First-principles data

compound & symmetry & method & remark & total magnetic moment per atom [μB per atom] \\
\hline
HfZr₄O & Cc & r²SCAN & - & 0.00 \\
Ho4NiGa12 & Im-3m & r²SCAN & 4f moments left out & 0.00 \\
Bi2TeS2 & R-3m & HSE06+D3 & - & 0.00 \\
SrIn2 & P63/mmc & r²SCAN & - & 0.00 \\
Ti2VO4 & C2/c & r2SCANh & - & 0.00 \\
dicalcium manganate & I4/mmm & r²SCAN & - & 0.00 \\
KNa₂BN₂ & I4/mmm & r²SCAN & - & 0.00 \\
InAsO₃ & R3m & HSEsol & - & 0.00 \\
RuPt7 & Fm-3m & r²SCAN & - & 0.00 \\
Sc8Ni2Rh & C2/m & r²SCAN & - & 0.00 \\
La2ZrS5 & Pnma & r²SCAN & - & 0.00 \\
ScPtGe & Pnma & r²SCAN & - & 0.00 \\
SrMg2UN4 & Fmm2 & r²SCAN & - & 0.00 \\
Ag₄Mn₃O₈ & R32 & r2SCAN+U & - & 0.60 \\
KTa₃S₆ & P6̄2m & GGA-PBEsol & - & 0.00 \\
CsTbCdSe₃ & Cmcm & r²SCAN & 4f moments left out & 0.00 \\
Ru₂SiB₂ & I4/mmm & r²SCAN & - & 0.00 \\
Sc₃Hf₂Sb₃ & P6₃/mcm & r²SCAN & - & 0.00 \\
NiSb₂O₄ & P4₂/mbc & r2SCAN+U & - & 0.00 \\
HfTa₃N₆ & P2₁/m & r²SCAN & - & 0.00 \\
Ag₂BeGeO₄ & I4̄ & HSE & - & 0.00 \\
SrP₃ & C2/m & r²SCAN & - & 0.00 \\
Zn₄TeSe₂S & I4̄2m & r²SCAN & - & 0.00 \\
Ti3SiN2 & P63/mmc & GGA-PBEsol & - & 0.00 \\
Y₃GaSe₂ & Immm & r²SCAN & - & 0.00 \\
Y₃SiSe₂ & Immm & r²SCAN & - & 0.00 \\
Y₃Pt₂In₃ & P6̄2m & r2SCAN+rVV10 & - & 0.00 \\
GaSbTe & Pnma & r2SCAN+rVV10 & - & 0.00 \\
FeAlTiO5 & Cmc21 & r2SCAN+U & - & 0.00 \\
Ba₂InOsO₆ & Fm3̄m & r²SCAN & - & 0.00 \\
Zr₁₀Al₃Sb₃ & P6̄2m & r²SCAN & - & 0.00 \\
Sc₄GeS₃ & Cmmm & r²SCAN & - & 0.00 \\